DFT results

ωB97M-V/SMD//B3LYP-D4 predicts that the breaking of the silicon-silicon bond in Si(SiH3)F2-SiH3 (a molecular model of silicon) by the F⁻ ion in water (etchant at 1 mol/L, no additional explicit waters, associative path) (remark: this method missed its lab check; rough, as its top isn't a saddle; with so few waters the barrier may be far off) has a gas-phase electronic component of the free-energy barrier at 25 °C of 94.8 kJ/mol, a continuum solvation component of the Gibbs free energy barrier at 25 °C of -18.1 kJ/mol, a zero-point component ΔE_ZPE of the Gibbs activation energy at 25 °C of -6.9 kJ/mol, a finite-temperature enthalpy correction to the Gibbs free energy barrier (without ZPVE) at 25 °C of 1.0 kJ/mol and an entropy term (-TΔS) of the free energy barrier at 25 °C of -4.8 kJ/mol.
PBEsol on HSE06 geometries gives the complex formed by Ag at the Zn position and S at the O position in ZnO (zinc oxide) (charge 0, spin 1/2, about C3v symmetry, nucleus: Ag with 3 O at 2.19 to 2.21 Å and 1 S at 2.32 Å, part of the defect and with the most spin) a Voronoi spin population of the atom of 0.298 electrons.